Computed values

GGA-PBE gives Cd1 O6 Zn5 [#156] a lattice parameter a of 3.331 Å, a lattice parameter c of 16.36 Å, a mass per unit volume of 5.653 g/cc, an average nearest-neighbor distance of 2.013 Å, a shortest Cd–X distance (X in the first shell) of 2.170 Å and a d_max from Cd to its first coordination shell of 2.245 Å.
r²SCAN gives Co1 Ni2 Pd1 Si8 [#8] (biaxially strained by -1.6% in the (001) plane) a V/N of 13 A^3/atom.
GGA-PBEsol predicts that Li2PtPdZn4 [R-3m] has a formation energy per atom of -0.5 eV/atom.
GGA-PBE gives Ge1 Pt2 Si1 Ti2 [#115] (uniaxial strain ∥ [100]: -1.2%) a V/N of 17 A^3/atom.